a Si dangling bond (backed by two N and one O) near the interface of Si2N2O on Si(001), 3.4 Å into the amorphous Si2N2O from interface 2 / HSE06 (remark: one site in one model; one charge is only metastable; this method missed its lab check) / ε(+1/-1) − E_VBM, a-Si2N2O 3.28 eV / trap depth below the conduction band of amorphous Si2N2O, +1/-1 transition 1.72 eV / energy of the 0/-1 charge transition level above the valence-band maximum of silicon 1.46 eV / energy from the 0/-1 defect level up to the conduction band minimum of silicon -0.33 eV / ε(0/-1) − E_VBM, a-Si2N2O 3.12 eV / trap depth below the conduction band of amorphous Si2N2O, 0/-1 transition 1.89 eV